Calculated properties

GeNi<sub>2</sub> (Pmmn) by PET-OMat-S (machine-learned potential) -> volume 12.1 A^3/atom
GaN<sub>5</sub>Y<sub>4</sub> (Immm) by AM05 -> volume 13.5 A^3/atom